Calculated properties

When cubic Ca₂AuP (Fm-3m, No. 225) is calculated with LDA, the Hill-averaged Poisson ratio is 0.263, the aggregate compressional wave velocity VP is 4.430 km/s, the S-wave velocity of the polycrystalline material is 2.511 km/s and the θD from elastic constants is 300.8 K.
When monoclinic SnSi₅ (P2/m, No. 10) (on the lattice of GeSi5) is calculated with HSE06, the calculated band gap is 0.2 eV.
When tetragonal NaMgP (P4/nmm, No. 129) is calculated with PET-OMat-S (machine-learned potential), the atomic volume is 22 Å³/atom.
We ran r2SCAN+SOC on orthorhombic LaPdIn₂Si (Imm2, No. 44) and found that its N(E) within ~0.2 eV of EF is 0.247 states/eV per atom.
We ran HSE06 on tetragonal MgAg₂Cu (I4/mmm, No. 139) (-1.2% biaxial strain in the (110) plane) and found that its calculated band gap is 0.0 eV.
When TiNi5 (Cmmm) (-2% uniaxial strain along [001]) is calculated with SOGGA, the N(E) within ~0.2 eV of EF is 1.037 states/eV per atom, the strain energy is 2.279 meV per atom and the longitudinal stress in uniaxial tension (+) or compression (−) is -3.200 GPa.
When orthorhombic CaTl₂Te₄ (Cccm, No. 66) (on the lattice of CaIn2Te4) is calculated with AM05, the N(E) within ~0.4 eV of EF is 0.227 states/eV per atom.
When cubic RuCu₂Al (F-43m, No. 216) is calculated with PBEsol (remark: without LO-TO splitting), the top zone-centre optical mode is 315 cm^-1.
We ran HSE06 on orthorhombic Ca₂ZnO₃ (Cmc2₁, No. 36) and found that its calculated band gap is 4.1 eV.
We ran MACE-MPA-0+D3(BJ) (machine-learned potential) on double perovskite LiBa₂ReO₆ and found that its atomic volume is 14 Å³/atom.
When cubic Sr₂LuFeO₆ (Fm-3m, No. 225) is calculated with PBEsol (remark: not the ground state), the compression modulus is 159 GPa.
We ran PBE0 on monoclinic La₃NOS₂ (C2/m, No. 12) (+0.75% shear strain between [100] and [010]) and found that its calculated direct band gap is 3.646 eV.
When TaPd (P4/mmm) is calculated with r2SCAN, the atomic volume is 16 Å³/atom.
When HfAgZn2 (Fm-3m) is calculated with HSE06, the formation energy per atom is 0.0 eV/atom.
When cubic IrIn₂ (Fm-3m, No. 225) is calculated with PBEsol, the intrinsic resistivity at 300 K is 8 uOhm cm.
We ran HSE06 on delta′-NbN (P63/mmc) (+0.75% uniaxial strain along [1-100]) (remark: without LO-TO splitting) and found that its top zone-centre optical mode is 690 cm^-1.
When AlIn3Se4 (Pm-3m) is calculated with PET-OMat-S (machine-learned potential), the formation energy per atom is -0.4 eV/atom.
When monoclinic NiRhCu₈ (P2/m, No. 10) is calculated with r2SCAN, the formation energy per atom is 0.0 eV/atom.
We ran PET-OMat-S (machine-learned potential) on tetragonal Y₂ZrP₃ (I4/mmm, No. 139) (+1% biaxial strain in the (001) plane) (remark: without LO-TO splitting) and found that its top zone-centre optical mode is 326 cm^-1.
We ran PBEsol on tetragonal Cu₂YGaS₄ (I-4, No. 82) and found that its atomic volume is 20 Å³/atom.
We ran HSE06 on tetragonal Ba₂IrZnN (P4/mmm, No. 123) (remark: without LO-TO splitting) and found that its top zone-centre optical mode is 794 cm^-1.
We ran HSE06 on trigonal PbVAsO₆ (P312, No. 149) and found that its calculated direct band gap is 1.617 eV, its harmonic average of the effective mass of holes over crystal directions is 0.599 mₑ, its Hill shear modulus is 46.91 GPa, its aggregate Young's modulus Y (VRH) is 124.3 GPa, its second-order elastic constant C11 is 256.9 GPa and its second-order elastic constant C12 is 138.6 GPa.
We ran r2SCAN on tetragonal MgCdSi₂As₄ (I-4, No. 82) (+2.4% uniaxial strain along [110]) and found that its calculated direct band gap is 1.430 eV.
We ran r2SCAN+D3(BJ) on trigonal ordered NbS₀.₅Se₁.₅ (P3m1, No. 156) (remark: without LO-TO splitting) and found that its top zone-centre optical mode is 368 cm^-1.
When trigonal Sc₂PdGa₃ (P3m1, No. 156) is calculated with r2SCAN, the N(E) within ~0.2 eV of EF is 0.523 states/eV per atom.
When tetragonal Sc₃RuPt₂ (P4/mmm, No. 123) is calculated with r2SCAN, the out-of-plane (c-axis) ρλ product is 25.01 10⁻¹⁶ Ω m².
When hexagonal SnCdSe₂ (P6₃mc, No. 186) is calculated with rVV10, the atomic volume is 31 Å³/atom.
We ran PBEsol on trigonal ordered HgS₀.₂₅Te₀.₇₅ (P3m1, No. 156) (remark: without LO-TO splitting) and found that its top zone-centre optical mode is 238 cm^-1.
When Zr2Ti2SiGe (Imma) is calculated with PET-OMAD-S (machine-learned potential), the compression modulus is 121 GPa.
When rhombohedral SnZn₄Se₄Te (R3m, No. 160) is calculated with r2SCAN (remark: doubtful: it includes the strain energy of another functional's geometry), the formation energy per atom is -0.5 eV/atom.
We ran PET-OMat-S (machine-learned potential) on monoclinic Ag₂In (Cm, No. 8) and found that its formation energy per atom is 0.0 eV/atom.
We ran MGGAC on rhombohedral CoPdGe₄ (R-3m, No. 166) (-2% biaxial strain in the (0001) plane) and found that its N(E) within ~0.2 eV of EF is 0.280 states/eV per atom.